Simulation summary

Q: What does DFT-r2SCAN give for Ge2Si2Sn (space group Cm, No. 8)?
A: The avg. distance from Ge to its 4 NNs is 2.471 Å and the avg. distance from Si to its 4 NNs is 2.462 Å.

Task: estimate the DFT-r2SCAN result for Ge3N8Si3 (space group Pm, No. 6).
Answer: avg. distance from Ge to its 4 NNs 1.827 Å

Task: estimate the DFT-r2SCAN result for GeSi3 (space group Cm, No. 8).
Answer: avg. distance from Ge to its 4 NNs 2.398 Å

Task: estimate the DFT-PBEsol result for SnGeSi6O16 (space group C2).
Answer: avg. distance from Ge to its 4 NNs 1.746 Å and avg. distance from Sn to its 4 NNs 1.936 Å

Task: estimate the DFT-r2SCAN result for GeO4Si (space group P2, No. 3).
Answer: avg. distance from Ge to its 4 NNs 1.737 Å

Task: estimate the DFT-r2SCAN result for Sn12Si7Ge (space group Pm).
Answer: avg. distance from Ge to its 4 NNs 2.593 Å and avg. distance from Si to its 4 NNs 2.601 Å

Q: What does DFT-r2SCAN give for Ge2N8Si3Sn (space group Pm, No. 6)?
A: The avg. distance from Ge to its 4 NNs is 1.844 Å and the avg. distance from Si to its 4 NNs is 1.760 Å.

Task: estimate the DFT-r2SCAN result for PbSi5Ge3C3 (space group Cm).
Answer: avg. distance from Ge to its 4 NNs 2.346 Å and avg. distance from C to its 4 NNs 2.101 Å